Simulation summary

DFT-PBEsol gives the band of the Si-H stretch of SiH bonded to three Si (2 modes per cell) at the reacting site before the step SiH2CH3* → SiH* + CH4(g) (at two bonded surface atoms (Si-SiH2CH3 and Si-H)) on Si(110) covered with hydrogen except at the reacting site (1.3 nm² surface cell) (remark: not checked against measurements; rough, from few k-points) an infrared intensity (per cell, summed over both in-plane directions) of 83 km/mol.
rev-vdW-DF2 gives the band of the O-H stretch of OH bonded to Si (the lower in wavenumber of 2 such; one mode per cell) at the reacting site before the step O-SiH2I* + H2O → O-SiH2(OH)* + HI (earlier: SiH2I2 binds at O-H and loses I as HI) on α-cristobalite SiO$_{2}$(101) with a single-silanol density of 4.9 nm⁻² (1.6 nm² surface cell) (remark: not checked against measurements) an infrared intensity (per cell, field normal to the surface) of 150 km/mol.
DFT-PBEsol predicts that the band of the antisymmetric C-H stretch of CH3 bonded to N (mixed with the C-H stretch of CH3 bonded to N; the lower in wavenumber of 2 such; 5 modes per cell) at the reacting site after the step N-H* + Hf(NMe2)4 → N-Hf(NMe2)3* + HNMe2 on NH$_{2}$/H-terminated AlN(10$\bar{1}$0) (one NH$_{2}$ on each surface Al, one H on each surface N) (0.9 nm² surface cell) (remark: not checked against measurements; the product may have lower forms; rough, from few k-points) has an infrared intensity (per cell, summed over both in-plane directions) of 230 km/mol.
DFT-PBEsol predicts that the band of the antisymmetric Si-N stretch of NH bonded to two Si (mixed with the rock of NH2 bonded to Si; one mode per cell) at the reacting site after the step N-H* + Hf(NEtMe)4 → N-Hf(NEtMe)3* + HNEtMe on β-Si3N4(0001) with 6.0 NH2 and 6.0 NH per nm² (1.5 nm² cell) (remark: not checked against measurements; the product may have lower forms; rough, from few k-points) has an infrared intensity (per cell, summed over both in-plane directions) of 160 km/mol.
rev-vdW-DF2 predicts that the band of the bend of GeH bonded to three Ge (2 modes per cell) at the reacting site before the step O-H* + Hf(NMe2)4 → O-Hf(NMe2)3* + HNMe2 on Ge(100)-(2×1):H,OH (one of each per dimer, OH at the same end of every dimer in a row) (1.3 nm² surface cell) (remark: not checked against measurements) has an infrared intensity (per cell, field normal to the surface) of 0.5 km/mol.
r2SCAN+rVV10 predicts that the band of the bend of CH bonded to two C (mixed with the C-C stretch of CH bonded to two C; skeletal bend at C bonded to two C and N; the 2nd highest in wavenumber of 9 such; one mode per cell) at the reacting site after the step OH* + aniline → NHPh* + H2O on hydroxylated ($\bar{1}$11)-oriented monoclinic HfO$_{2}$ surface with 2.3 × 10¹⁴ terminal and 2.3 × 10¹⁴ bridging OH per cm² (1.3 nm² surface cell) (remark: not checked against measurements; the product may have lower forms) has an infrared intensity (per cell, field normal to the surface) of 1.2 km/mol.
DFT-PBEsol gives the band of the antisymmetric C-H stretch of CH3 bonded to N (one mode per cell) at the reacting site after the step SiMe3(NMe2) → SiMe3* + NMe2* on pristine α-Al$_{2}$O$_{3}$(0001) (1.4 nm² surface cell) (remark: not checked against measurements; the product may have lower forms; rough, from few k-points) an infrared intensity (per cell, summed over both in-plane directions) of 29 km/mol.
rev-vdW-DF2 predicts that the band of the antisymmetric Mo-N stretch of NH2 bonded to two Mo (one mode per cell) at the reacting site after the step NH3 → NH2* + H* (NH3 dissociates at a bond to H) on bare molybdenum (110) substrate (1.1 nm² surface cell) (remark: not checked against measurements; the product may have lower forms) has an infrared intensity (per cell, field normal to the surface) of 0.0 km/mol.
rev-vdW-DF2 predicts that the band of the wag of NH2 bonded to Ga (mixed with the rock of NH2 bonded to Ga; 6 modes per cell) on NH$_{2}$/H-terminated GaN(10$\bar{1}$0) (one NH$_{2}$ on each surface Ga, one H on each surface N) (1.0 nm² surface cell) (remark: not checked against measurements) has an infrared intensity (per cell, field normal to the surface) of 19 km/mol.
rev-vdW-DF2 gives the band of the Ge-H stretch of GeH bonded to Ge and two Si (one mode per cell) at the reacting site before the step Si-H* + Hf(NMe2)4 → Si-Hf(NMe2)3* + HNMe2 on H-saturated Si$_{0.5}$Ge$_{0.5}$(100)-(2×1) with one H per dimerized surface atom (1.2 nm² surface cell) (remark: not checked against measurements; one random arrangement of the alloy) an infrared intensity (per cell, field normal to the surface) of 33 km/mol.
r2SCAN+rVV10 gives the band of the umbrella of CH3 bonded to C (one mode per cell) at the reacting site after the step EtSH → SEt* + H* (EtSH dissociates at a bond to H) on bare copper (111) substrate (0.9 nm² surface cell) (remark: not checked against measurements; the product may have lower forms) an infrared intensity (per cell, field normal to the surface) of 0.1 km/mol.
rev-vdW-DF2 predicts that the band of the bend of OH bonded to Hf and In (the higher in wavenumber of 2 such; one mode per cell) at the reacting site after the step O-H* + HfCl4 → O-HfCl3* + HCl on hydroxylated bixbyite In2O3(111), with 3.4 bridging OH per nm² (1.8 nm² cell) (remark: not checked against measurements; noisy force constants; the product may have lower forms) has an infrared intensity (per cell, field normal to the surface) of 44 km/mol.